We ran GGA-PBEsol on rhombohedral Cd2Hg5Te7 (space group R3m, rhombohedral) and found that its lowest optical-branch frequency at the BZ center (negative for an imaginary mode) is 13.54 1/cm, its isotropic average of the lattice thermal conductivity tensor at 300 K is 1.648 W/(m K), its κ_L perpendicular to c at 300 K is 1.700 W/(m K), its phonon thermal conductivity along the c-axis at 300 K is 1.545 W/(m K) and its mean phonon thermal conductivity κ_ph at 300 K, excluding phonon-isotope scattering is 1.657 W/(m K). When rhombohedral YAuO2 (space group R-3m, rhombohedral) is calculated with r²SCAN+D3(BJ)-ATM, the lowest optical-branch frequency at the BZ center (negative for an imaginary mode) is 96.07 1/cm, the orientationally averaged electronic relative permittivity ε_r,∞ is 5.149, the direction-averaged n(0) is 2.269 and the birefringence (n_e − n_o) is -0.115.